| Compound | Symmetry | Case | Method | Result |
|---|---|---|---|---|
| RhVO4 (rhodium vanadate) | #109 | - | r²SCAN | heat of formation -1.83 eV per atom |
| eulytite (bismuth orthosilicate) | - | O 1s core level | HSE | binding energy relative to the valence band maximum 527.36 eV |
| PRhS4 | #2 | at 600 K | r2SCAN+rVV10 | frequency ω at which the normalized cumulative κL reaches 50% 49 cm⁻¹; frequency ω at which the normalized cumulative κL reaches 90% 163 cm⁻¹ |
| AlF6FrNi | #74 | - | r2SCAN+U | 1D u_rms(Fr) at 0 K 0.042 Å; 1D u_rms(Ni) at 0 K 0.040 Å; 1D u_rms(Al) at 0 K 0.044 Å; 1D u_rms(F) at 0 K 0.062 Å |